Calculated properties

r2SCAN+rVV10 predicts that CsAcS2 (space group R-3m) has an energy above hull of 0.0 meV/atom, a cohesive energy of 4.88 eV/atom, a density of 5.09 g/cm³ and a formation energy with spin-orbit coupling of -2.189 eV/atom.